{"formula": "a free-standing (101) film of 8 cation layers cut from polar orthorhombic (Pca21) HfO2", "case": "polar axis c, with 3 HF taken up on each face per 36 Å² cell", "xc": "LDA on r2SCAN+rVV10 geometries", "remark": "not checked against measurements", "bulk energy difference ΔE, parent phase minus monoclinic (P21/c) phase [meV per cation]": 48.6}